According to transition-state theory on HSE06-D3(BJ)//r2SCAN+rVV10, MoCl5 adsorbed on a full inhibitor layer of butanoic acid (bound by nPrCOOH + OH* → C4H7O2* + H2O; 3.4 per nm²) on amorphous SiO2 with 4.1 OH/nm² (lateral cell area: 1.45 nm²) (remark: not checked against measurements; one patch of a glass that a learned potential made; the slab has a lower form; with estimated vibrations) has an Arrhenius activation energy of molecular desorption at 400 °C of 1.26 eV, a log10 of the rate coefficient for molecular desorption in s⁻¹ at 250 °C of 5.4, a log10 of the rate coefficient for molecular desorption in s⁻¹ at 400 °C of 8.1 and a log10 of the rate coefficient for molecular desorption in s⁻¹ at 550 °C of 9.8.